Calculated properties

crystal; symmetry; system; functional; remark; result
Ir(111)-(2×2) with 0.25 ML of O in fcc sites; -; O atom (bonded to 2 O) of intact adsorbed O3, adsorption density 0.98 nm⁻²; r2SCAN ΔSCF on r2SCAN+rVV10 geometries; "not checked against measurements; at best metastable, as a reacted form is lower"; "core-level O 1s binding-energy shift (relative to O bonded to 2 O in gaseous O3, after adding the adsorbate-free surface's work function) -8.97 eV; initial-state part of the O 1s shift (relative to O bonded to 2 O in gaseous O3, after adding the adsorbate-free surface's work function) -3.65 eV; final-state (screening) part of the O 1s shift (relative to O bonded to 2 O in gaseous O3, after adding the adsorbate-free surface's work function) -5.32 eV"
Mo(110), with half a layer of O in threefold hollows (2×1); -; "O atom (in C8H8O2Ru; bonded to C, and to 2 Mo of the surface) of reacted tricarbonyl(1,3-cyclohexadiene)ruthenium (split into C8H8O2Ru (on Mo and O) and CO (on Mo)), coverage 0.89 per nm²"; RPBE ΔSCF on r2SCAN+rVV10 geometries; "not checked against measurements; other products may be lower"; core-level O 1s binding-energy shift (relative to O bonded to C in gaseous Ru(chd)(CO)3, after adding the adsorbate-free surface's work function) -2.42 eV
In-Ga-Zn oxide (amorphous, 5:1:3 metal atomic ratio); -; "O atom (neighbours Zn at 1.95 Å (which has 4 O), In at 2.14 Å (6 O), In at 2.17 Å (5 O), In at 2.19 Å (6 O); 2.89 Å from the defect) at an O vacancy holding two H (charge 0; as two H on metals; the missing O was bonded to 2 In and 1 Zn; nearest metals In at 2.1 Å, In at 2.1 Å, Zn at 2.2 Å, In at 3.2 Å and Zn at 3.2 Å)"; LAK ΔSCF on r2SCAN geometries; "not checked against measurements; a learned potential made the glass"; O 1s core-level shift (CLS) from the mean O binding energy in the pristine film -0.12 eV
m-phase HfO₂(001) contacted on both sides by TaN(001); -; "O atom (bonded to 2 Hf at 1.98 to 2.19 Å and 1 Ta at 2.09 Å; 3.0 Å from the defect's centre; 2.0 Å into the monoclinic HfO2(001) from the electrode's outer plane) at O on N's site (in the electrode's outer plane) in a stack"; PBEsol ΔSCF on r2SCAN geometries; "atoms' shifts narrowly missed their lab check; one small model of the interface; the stack has a lower, rebuilt form"; "defect-induced shift in the O 1s binding energy of the same atom 0.12 eV; initial-state O 1s binding energy shift relative to the same atom in the defect-free structure 0.10 eV; O 1s ΔBE, final-state part (with defect minus without, same atom) 0.02 eV"
Al₂O₃ film on the As-terminated In₀.₅Ga₀.₅As(001) substrate; -; "O atom (bonded to 4 Al at 1.84 to 2.19 Å; 1.8 Å into the amorphous Al2O3 from the interface) in a stack"; r2SCAN ΔSCF on HSE06 geometries; "atoms' shifts narrowly missed their lab check; one small model of the interface; the alloy is an ordered stand-in"; O 1s CLS vs. mean BE inside a-Al₂O₃ 0.29 eV
amorphous Ga-Zn oxide (Ga:Zn = 1:2); -; O atom (neighbours Zn at 1.93 Å (which has 4 O), Zn at 1.95 Å (4 O), Zn at 2.00 Å (4 O), Zn at 2.13 Å (4 O)), defect-free, quenched sample 1; LAK ΔSCF on r2SCAN geometries; "not checked against measurements; a learned potential made the glass"; O 1s core-level shift (CLS) from the mean O binding energy in the pristine film -0.10 eV
amorphous GaZnO_x (Ga/Zn = 5/1); -; "O atom (neighbours Ga at 1.88 Å (which has 5 O), Ga at 1.89 Å (4 O), Ga at 1.90 Å (4 O); 3.65 Å from the defect) at an O vacancy holding one H (charge +1; as H on metal; the missing O was bonded to 2 Ga and 1 Zn; nearest metals Ga at 1.9 Å, Ga at 2.0 Å, Ga at 3.2 Å, Ga at 3.3 Å and Zn at 3.5 Å)"; HSE06 ΔSCF on r2SCAN geometries; "not checked against measurements; a learned potential made the glass; without the cell's charged background, about 0.2 eV higher per unit of positive charge"; O 1s core-level shift (CLS) from the mean O binding energy in the pristine film 0.27 eV
amorphous Si₃N₄ (NH₂: 4.3 nm⁻², NH: 4.3 nm⁻²); -; O atom (bonded to Ru, and to N of the surface) of intact adsorbed RuO4, adsorption density 0.86 nm⁻²; r2SCAN ΔSCF on r2SCAN+rVV10 geometries; "not checked against measurements; one small patch, and a learned potential made the glass; the surface is metastable, as it has a lower form; a bond of the surface opens; less sure, as electrons probably drifted into a level that the hole pulls down"; "O 1s binding energy minus that of O bonded to Ru in gaseous RuO₄ -3.17 eV; core-hole screening part of the O 1s CLS relative to O bonded to Ru in an isolated RuO₄ molecule -1.56 eV"
monoclinic HfO2(010) between TiN(001) electrodes with 3.7 more O per nm²; -; "O atom (bonded to 3 Hf at 2.08 to 2.27 Å; 2.3 Å from the defect's centre; 4.7 Å into the monoclinic HfO2(010) from the electrode's outer plane) at an O vacancy (4.3 Å into the monoclinic HfO2(010) from the electrode's outer plane) in a stack"; r2SCAN ΔSCF; "atoms' shifts narrowly missed their lab check; one small model of the interface; includes a wider rearrangement of the stack"; defect-induced shift in the O 1s binding energy of the same atom -0.03 eV
amorphous SiO₂ with a monoclinic HfO₂(001) overlayer; -; "O atom (bonded to 3 Hf at 2.04 to 2.09 Å; 5.9 Å into the monoclinic HfO2 from the interface) in a stack"; r2SCAN ΔSCF on HSE06 geometries; "atoms' shifts narrowly missed their lab check; one small model of the interface"; O 1s BE shift vs. the mean BE inside m-HfO₂ -0.08 eV
a-InGaZnO₄ model prepared by cooling at 270 K/ps; -; "O atom (neighbours Ga at 1.98 Å (which has 6 O), Ga at 1.99 Å (4 O), In at 2.26 Å (5 O), In at 2.47 Å (5 O); 2.49 Å from the defect) at an O vacancy holding one H (charge -1; as H on metal; the missing O was bonded to 1 In, 1 Ga and 2 Zn; nearest metals Ga at 1.9 Å, In at 2.2 Å, Zn at 2.2 Å, Zn at 2.7 Å and Zn at 3.6 Å)"; r2SCAN ΔSCF; "not checked against measurements; a learned potential made the glass; it may ionize in a larger cell; metals trap two of the electrons, and in HSE06 such forms are almost never as stable as charge +1; without the cell's charged background, about 0.2 eV higher per unit of positive charge"; O 1s core-level shift (CLS) from the mean O binding energy in the pristine film -0.39 eV
SiO₂/Si(001) (model 3); -; "O atom (bonded to 2 Si at 1.63 to 1.66 Å with an angle of 145°; 2.5 Å from the defect's centre; 0.1 Å into the Si from the interface) at a regular Si-Si bond with added S (charge 0; 1.5 Å into the Si from the interface) in a stack"; r2SCAN ΔSCF on HSE06 geometries; "atoms' shifts narrowly missed their lab check; one small model of the interface; includes this model's interface dipole"; O 1s BE shift (reference: mean peak position inside the amorphous SiO₂, defect absent) -0.86 eV
bare hexagonal La2O3(0001); -; "surface O atom (bonded to 5 La; 2.0 Å below the adsorbate-free surface's top heavy atom) beside the adsorbed product of the step HfCl4 → HfCl3* + Cl*, coverage 0.83 per nm²"; r2SCAN ΔSCF on r2SCAN+rVV10 geometries; "its lab check passed, but had no case like this; the substrate's O line converged slowly; the product may have lower forms; a little less sure, as it converged slowly"; "O 1s chemical shift referenced to the substrate's own O 1s line -0.17 eV; ΔBE_final(O 1s) vs. substrate peak -0.06 eV"
amorphous InGaO_x (In/Ga = 1/2); -; O atom (of those within 4 Å) whose 1s level changes most at an O vacancy (charge 0); LAK ΔSCF on r2SCAN geometries; "not checked against measurements; a learned potential made the glass; some sites include a lasting rearrangement of the glass"; "mean O 1s core-level binding-energy shift over 9 sites (relative to the O mean in the defect-free film) -0.21 eV; ΔBE(O 1s) relative to the O mean in the defect-free film (min of 9 sites) -1.08 eV; O 1s core-level binding energy shift relative to the O average in the defect-free film (maximum over 9 sites) 0.59 eV; 1-sigma scatter of the oxygen 1s core-electron binding energy shift (ΔCEBE) across 9 sites 0.48 eV; O 1s core-level binding energy shift relative to the O average in the defect-free film, averaged over the 3 sites bonded to 2 In and 1 Ga -0.61 eV; O 1s core-level binding energy shift relative to the O average in the defect-free film, averaged over the 3 sites bonded to 1 In and 2 Ga -0.16 eV"
o-Hf₀.₅Zr₀.₅O₂(100) on a-SiO₂; -; "O atom (bonded to 1 H at 0.97 Å, 1 Hf at 2.08 Å and 1 Zr at 2.20 Å; bonded to the added H; 3.2 Å into the orthorhombic Hf0.5Zr0.5O2 from the interface) at interstitial H (charge +1; 2.2 Å into the orthorhombic Hf0.5Zr0.5O2 from the interface) in a stack"; r2SCAN ΔSCF on HSE06 geometries; "atoms' shifts narrowly missed their lab check; one small model of the interface; the alloy is an ordered stand-in"; defect-induced shift in the O 1s binding energy of the same atom 2.05 eV
monoclinic zirconia; P2₁/c; nearest-neighbor Si_Zr–Hᵢ pair, charge -1, atom: O with 1 Si at 1.63 Å and 2 Zr at 2.12 to 2.22 Å, 1.6 Å from the defect; PBEsol ΔSCF on r2SCAN geometries; such values missed their lab check; "O 1s binding energy shift with respect to the corresponding site in the pristine bulk 0.88 eV; ΔEB(O 1s) relative to the perfect-crystal O site average 0.65 eV"
TiN(111)/orthorhombic Hf₀.₅Zr₀.₅O₂/TiN(111) stack; -; "O atom (bonded to 2 Hf at 1.99 to 2.10 Å and 1 Zr at 2.13 Å; 3.6 Å into the orthorhombic Hf0.5Zr0.5O2 from the electrode's outer plane that the polarization points away from) in a stack"; LAK ΔSCF on r2SCAN geometries; "atoms' shifts narrowly missed their lab check; one small model of the interface; the stack's own moments are left out; the shift's zero is unsure by a few tenths of an eV"; O 1s binding energy shift with respect to the average peak position in orthorhombic Hf₀.₅Zr₀.₅O₂ at 3–5.5 Å from the metal -0.04 eV
In-Ga-Zn oxide (amorphous, 3:1:1 metal atomic ratio); -; "O atom (neighbours In at 2.01 Å (which has 5 O), In at 2.08 Å (6 O), In at 2.16 Å (5 O); 2.69 Å from the defect) at an O vacancy (charge +2; the missing O was bonded to 2 In and 2 Zn; nearest metals Zn at 2.2 Å, In at 2.4 Å, In at 2.5 Å, Zn at 2.7 Å and Ga at 3.4 Å)"; HSE06 ΔSCF on r2SCAN geometries; "not checked against measurements; a learned potential made the glass; without the cell's charged background, about 0.2 eV higher per unit of positive charge"; O 1s core-level shift (CLS) from the mean O binding energy in the pristine film -0.18 eV
amorphous In-Zn oxide (In:Zn = 1:1); -; "O atom (of a hydroxyl; neighbours In at 2.16 Å (which has 6 O), In at 2.18 Å (5 O); H at 0.986 Å; 0.99 Å from the defect) at interstitial H (charge -1; as a hydroxyl; nearest metals In at 2.6 Å, In at 2.6 Å, Zn at 2.7 Å, In at 2.7 Å and In at 2.9 Å)"; LAK ΔSCF on r2SCAN geometries; "a learned potential made the glass; it may ionize in a larger cell; metals trap two of the electrons, and in HSE06 such forms are almost never as stable as charge +1; without the cell's charged background, about 0.2 eV higher per unit of positive charge"; O 1s core-level shift (CLS) from the mean O binding energy in the pristine film 0.92 eV
4H-silicon carbide; -; nearest-neighbor Hᵢ–Oᵢ pair, 4H polytype, charge -1, atom: O with 1 C at 1.41 Å and 1 Si at 1.63 Å, part of the defect; PBEsol ΔSCF on r2SCAN geometries; such values missed their lab check; O 1s core-level binding energy shift relative to substitutional O on the C site in charge state +2 -2.89 eV
am-SiO₂ with a surface concentration of 4.1 Si-CH₃ moieties per nm²; -; "O atom (in a molecule with no bond to the surface; bonded to H and C; donating an H bond to O) of intact adsorbed hexafluoroacetylacetone (enol), adsorption density 0.69 nm⁻²"; PBEsol ΔSCF on r2SCAN+rVV10 geometries; "not checked against measurements; one small patch, and a learned potential made the glass; at best metastable, as a reacted form is lower"; core-level O 1s binding-energy shift (relative to O bonded to H and C in gaseous Hhfac) -1.37 eV
HfZrO4; Pc; vacancy of Hf next to interstitial H, polar orthorhombic phase, Hf and Zr in alternate (001) planes, charge -1, atom: O with 1 O at 1.48 Å, 1 Hf at 2.13 Å and 2 Zr at 2.26 to 2.76 Å, 2.1 Å from the defect; HSE06 ΔSCF on r2SCAN geometries; such values missed their lab check; "O 1s binding energy shift with respect to the corresponding site in the pristine bulk 1.97 eV; ΔEB(O 1s) relative to the perfect-crystal O site average 1.73 eV"
wurtzite beryllium oxide; -; B_Be, charge +1, atom: O with 1 B at 1.51 Å and 3 Be at 1.73 Å, 1.5 Å from the defect; HSE06 ΔSCF on r2SCAN geometries; such values missed their lab check; O 1s BE shift vs. pristine crystal 1.55 eV
Al₂O₃ on (0001) Al₀.₂₅Ga₀.₇₅N; -; "O atom (bonded to 3 Al at 1.74 to 1.84 Å; 2.8 Å from the defect's centre; 5.1 Å into the amorphous Al2O3 from the interface at the Ga face (0001) of Al0.25Ga0.75N) at an O vacancy (charge 0; 3.2 Å into the amorphous Al2O3 from the interface at the N face (000-1) of Al0.25Ga0.75N) in a stack"; r2SCAN ΔSCF on HSE06 geometries; "atoms' shifts narrowly missed their lab check; one small model of the interface; the glass has partly ordered"; O 1s BE shift (reference: mean peak position inside the amorphous Al₂O₃, defect absent) 0.11 eV
periclase (magnesium oxide); -; S_O, charge 0, atom: O with 6 Mg at 1.97 to 2.13 Å, 4.2 Å from the defect; PBEsol ΔSCF on r2SCAN geometries; such values missed their lab check; O 1s BE shift vs. pristine crystal 0.16 eV
In-Ga-Zn oxide (amorphous, 5:1:6 metal atomic ratio); -; "O atom (of a hydroxyl; neighbours In at 2.10 Å (which has 4 O), In at 2.26 Å (6 O); H at 0.979 Å; 0.98 Å from the defect) at interstitial H (charge +1; as a hydroxyl; nearest metals Zn at 2.5 Å, Zn at 2.6 Å, In at 2.6 Å, In at 2.6 Å and In at 2.8 Å)"; LAK ΔSCF on r2SCAN geometries; "a learned potential made the glass; without the cell's charged background, about 0.2 eV higher per unit of positive charge"; O 1s core-level shift (CLS) from the mean O binding energy in the pristine film 2.01 eV
SiO₂/Si₀.₅Ge₀.₅(001) with the substrate at its relaxed lattice constant; -; "O atom (bonded to 2 Si at 1.60 to 1.63 Å with an angle of 135°; 3.4 Å from the defect's centre; 1.6 Å into the amorphous SiO2 from the interface) at a Ge dangling bond (backed by two Si and one Ge) (charge 0; spin moment 1 μB; 0.5 Å into the Si0.5Ge0.5 from the interface) in a stack"; r2SCAN ΔSCF on HSE06 geometries; "atoms' shifts narrowly missed their lab check; one small model of the interface; the alloy is an ordered stand-in; the mean of any spin-split line"; defect-induced shift in the O 1s binding energy of the same atom -0.05 eV
a-ZrO₂/a-Al₂O₃ stack; -; "O atom (bonded to 3 Zr at 2.05 to 2.17 Å; 2.3 Å from the defect's centre; 0.8 Å into the amorphous ZrO2 from the interface) at interstitial H (charge -1; 0.1 Å into the amorphous Al2O3 from the interface) in a stack"; r2SCAN ΔSCF on HSE06 geometries; "atoms' shifts narrowly missed their lab check; one small model of the interface"; defect-induced shift in the O 1s binding energy of the same atom -0.11 eV
anatase TiO2; I41/amd; Al on Ti's site next to a vacancy of O, charge +1, atom: O with 1 Al at 1.85 Å and 2 Ti at 1.92 Å, 1.9 Å from the defect; r2SCAN ΔSCF; "such values missed their lab check; HSE06 may give another structure"; "O 1s BE shift vs. pristine crystal 0.10 eV; initial-state contribution to the O 1s core-level shift relative to the perfect crystal -0.22 eV; final-state contribution to the O 1s core-level shift relative to the perfect crystal 0.32 eV"
HfO2/SiO2 on Si(001) (model 2); -; "O atom (bonded to 1 Si at 1.60 Å and 1 Hf at 1.96 Å with an angle of 146°; 0.7 Å into the amorphous HfO2 from the SiO2/HfO2 interface nearest the channel's lower face) in a stack"; HSE06 ΔSCF; "atoms' shifts narrowly missed their lab check; one small model of the interface; includes this model's interface dipole"; O 1s CLS (ref. mean BE inside a-SiO₂ on the upper channel surface) -1.92 eV
clean Cu(111) surface; -; "O atom (bonded to C; O-C 1.15 Å) of intact adsorbed tricarbonyl(1,3-cyclohexadiene)ruthenium, adsorption density 1.14 nm⁻²"; r2SCAN ΔSCF on r2SCAN+rVV10 geometries; "not checked against measurements; at best metastable, as a reacted form is lower"; "core-level O 1s binding-energy shift (relative to O bonded to C in gaseous Ru(chd)(CO)3, after adding the adsorbate-free surface's work function) -1.24 eV; initial-state part of the O 1s shift (relative to O bonded to C in gaseous Ru(chd)(CO)3, after adding the adsorbate-free surface's work function) 0.89 eV; final-state (screening) part of the O 1s shift (relative to O bonded to C in gaseous Ru(chd)(CO)3, after adding the adsorbate-free surface's work function) -2.13 eV"
In-Ga-Zn oxide (amorphous, 10:1:1 metal atomic ratio); -; "O atom (neighbours In at 2.06 Å (which has 4 O), In at 2.20 Å (6 O), In at 2.20 Å (6 O), In at 2.42 Å (5 O); 2.83 Å from the defect) at an O vacancy (charge 0; the missing O was bonded to 2 In and 1 Ga; nearest metals Ga at 1.8 Å, In at 2.1 Å, In at 2.6 Å, In at 3.1 Å and In at 3.2 Å)"; LAK ΔSCF on r2SCAN geometries; "not checked against measurements; a learned potential made the glass; it may ionize in a larger cell"; O 1s core-level shift (CLS) from the mean O binding energy in the pristine film 0.44 eV